First-principles data

| formula | case | functional | remark | result |
|---|---|---|---|---|
| gaseous WF5(OEt) | name: ethoxopentafluorotungsten | ωB97M-V//ωB97X-D3(BJ) | not checked against measurements; the ion is at best metastable | adiabatic ionization energy 10.79 eV |
| gaseous Co(CO)2(NCMe) | name: (acetonitrile)dicarbonylcobalt | ωB97M-V//ωB97X-D3(BJ) | not checked against measurements | adiabatic ionization energy 5.45 eV |
| gaseous RuOBr | name: bromooxoruthenium | CCSD(T)//ωB97X-D3(BJ) | not checked against measurements; a ground state's spin is unsure | adiabatic ionization energy 8.85 eV; vertical electron affinity 2.14 eV; adiabatic electron affinity 2.55 eV |
| gaseous Fe(C2Me2)(CO)2 | name: (2-butyne)dicarbonyliron | ωB97M-V//ωB97X-D3(BJ) | not checked against measurements | adiabatic ionization energy 6.44 eV |